Computed values

r2SCAN+rVV10 gives a-GeTeSe (atomic ratio Ge:Te:Se = 18:12:70) (remark: a learned potential made the glass; this method failed its lab check; its conductivities tend to be low) an Allen–Feldman thermal conductivity κ_AF at T = 100 K of 0.115 W/m-K, an Allen–Feldman thermal conductivity κ_AF at T = 150 K of 0.121 W/m-K, an Allen–Feldman thermal conductivity κ_AF at T = 200 K of 0.124 W/m-K, an Allen–Feldman thermal conductivity κ_AF at T = 250 K of 0.125 W/m-K, an Allen–Feldman thermal conductivity κ_AF at T = 400 K of 0.127 W/m-K and an Allen–Feldman thermal conductivity κ_AF at T = 500 K of 0.127 W/m-K.
r2SCAN+rVV10 gives a-GeSbS (atomic ratio Ge:Sb:S = 18:24:58) (remark: a learned potential made the glass; this method failed its lab check; its conductivities tend to be low) an Allen–Feldman thermal conductivity κ_AF at T = 100 K of 0.144 W/m-K, an Allen–Feldman thermal conductivity κ_AF at T = 150 K of 0.160 W/m-K, an Allen–Feldman thermal conductivity κ_AF at T = 200 K of 0.168 W/m-K, an Allen–Feldman thermal conductivity κ_AF at T = 250 K of 0.173 W/m-K, an Allen–Feldman thermal conductivity κ_AF at T = 400 K of 0.179 W/m-K and an Allen–Feldman thermal conductivity κ_AF at T = 500 K of 0.180 W/m-K.
r2SCAN+rVV10 predicts that a-Al–Hf–Si–O–N (19.6 at.% Al, 12 at.% Hf, 6 at.% Si, 56.1 at.% O and 6.2 at.% N) (remark: a learned potential made the glass; this method failed its lab check; its conductivities tend to be low) has an Allen–Feldman thermal conductivity κ_AF at T = 100 K of 0.371 W/m-K, an Allen–Feldman thermal conductivity κ_AF at T = 150 K of 0.557 W/m-K, an Allen–Feldman thermal conductivity κ_AF at T = 200 K of 0.703 W/m-K, an Allen–Feldman thermal conductivity κ_AF at T = 250 K of 0.813 W/m-K, an Allen–Feldman thermal conductivity κ_AF at T = 400 K of 1.00 W/m-K and an Allen–Feldman thermal conductivity κ_AF at T = 500 K of 1.06 W/m-K.
r2SCAN+rVV10 gives a-Zr–Hf–O (28.7 at.% Zr, 4.7 at.% Hf and 66.7 at.% O) (remark: a learned potential made the glass; this method failed its lab check; its conductivities tend to be low) an Allen–Feldman thermal conductivity κ_AF at T = 100 K of 0.466 W/m-K, an Allen–Feldman thermal conductivity κ_AF at T = 150 K of 0.673 W/m-K, an Allen–Feldman thermal conductivity κ_AF at T = 200 K of 0.822 W/m-K, an Allen–Feldman thermal conductivity κ_AF at T = 250 K of 0.926 W/m-K, an Allen–Feldman thermal conductivity κ_AF at T = 400 K of 1.09 W/m-K and an Allen–Feldman thermal conductivity κ_AF at T = 500 K of 1.14 W/m-K.
r2SCAN+rVV10 predicts that a-Si:H (68 at.% Si and 32 at.% H, mass density 1.842 g cm⁻³) (remark: a learned potential made the glass; the alloy has partly unmixed; this method failed its lab check; its conductivities tend to be low) has an Allen–Feldman thermal conductivity κ_AF at T = 600 K of 0.513 W/m-K.
r2SCAN+rVV10 predicts that a-Hf–Zr–Ta–Al–O (15.6 at.% Hf, 9.3 at.% Zr, 4.3 at.% Ta, 4 at.% Al and 66.7 at.% O) (remark: a learned potential made the glass; this method failed its lab check; its conductivities tend to be low) has an Allen–Feldman thermal conductivity κ_AF at T = 100 K of 0.396 W/m-K, an Allen–Feldman thermal conductivity κ_AF at T = 150 K of 0.559 W/m-K, an Allen–Feldman thermal conductivity κ_AF at T = 200 K of 0.685 W/m-K, an Allen–Feldman thermal conductivity κ_AF at T = 250 K of 0.779 W/m-K, an Allen–Feldman thermal conductivity κ_AF at T = 400 K of 0.934 W/m-K and an Allen–Feldman thermal conductivity κ_AF at T = 500 K of 0.983 W/m-K.
r2SCAN+rVV10 predicts that a-La–Al–O (35.2 at.% La, 4.8 at.% Al and 60 at.% O) (remark: a learned potential made the glass; this method failed its lab check; its conductivities tend to be low) has an Allen–Feldman thermal conductivity κ_AF at T = 600 K of 0.785 W/m-K.
r2SCAN+rVV10 predicts that amorphous Sb32Si13Te55 (remark: a learned potential made the glass; this method failed its lab check; its conductivities tend to be low) has an Allen–Feldman thermal conductivity κ_AF at T = 100 K of 0.124 W/m-K, an Allen–Feldman thermal conductivity κ_AF at T = 150 K of 0.128 W/m-K, an Allen–Feldman thermal conductivity κ_AF at T = 200 K of 0.130 W/m-K, an Allen–Feldman thermal conductivity κ_AF at T = 250 K of 0.131 W/m-K, an Allen–Feldman thermal conductivity κ_AF at T = 400 K of 0.132 W/m-K and an Allen–Feldman thermal conductivity κ_AF at T = 500 K of 0.133 W/m-K.